compound, symmetry, theory, ΔH_f [eV per atom]
Al2 As1 Mn2, C2/m, r2SCAN, -0.13
Cd2 Hg2 Mg1 Te5, I-4m2, r2SCAN+rVV10, -0.47